Calculated properties

Calculations on Ca2MnOsO6 (P21/c) with DFT-r2SCAN yield a net spin moment of 0.1 μB per atom. With DFT-r2SCAN, we obtain for Mn2Co2RhSb (P4/nmm) a net spin moment of 1.7 μB per atom. With DFT-PBEsol, we obtain for PaN₂ (No. 70) a net spin moment of 0.0 μB per atom. Calculations on AgFeO2 (I-42d) with r2SCAN+U yield a net spin moment of 0.0 μB per atom. With r2SCAN+U, we obtain for Ca₂CrVO₆ (No. 4) a net spin moment of 0.0 μB per atom. Calculations on RbCu₃I₄ (No. 3) with r2SCAN+rVV10 yield a net spin moment of 0.0 μB per atom. Calculations on RaHgSe₂ (No. 26) with r2SCAN+rVV10 yield a net spin moment of 0.0 μB per atom. Calculations on PdPtSe₂ (No. 84) with DFT-r2SCAN yield a net spin moment of 0.0 μB per atom.